Computed values

In experiments on Fe4CeP12 (Im-3), the bulk modulus is 162 GPa (filled skutterudite, high-pressure X-ray diffraction). At the r²SCAN, Reuss's bound at 300 K level, filled skutterudite Fe₄CeP₁₂ [Im-3, No. 204] shows an incompressibility of 163 GPa.